Computed values

Compound; System; Functional; Remark; E_a (relative to the adsorbed state) [eV]; ΔE_TS with reactants at infinite separation as reference [eV]; E_a,rev (from adsorbed products) [eV]; E_a,overall incl. desorption (largest energy increase from any state to a later one) [eV]
α-cristobalite SiO2(101) with 4.9 single silanols per nm²; reaction CoCp(CO)2 → Co(C5H5)(CO)* + CO (neutral ligand's displacement), 1.63 nm² cell; HSE06-D3(BJ)//r²SCAN+rVV10; not checked against measurements; 1.81; 1.01; 0.05; 1.97